DFT results

We ran r2SCAN+rVV10 on H2 adsorbed on bare Ir(111) (coverage 0.98 per nm², intact) (remark: at best metastable, as a reacted form is lower in r2SCAN+rVV10) and found that its minimum nonbonded H(ads)···Ir(surf) distance is 2.92 Å and its largest H-H bond length change upon adsorption is 0.005 Å.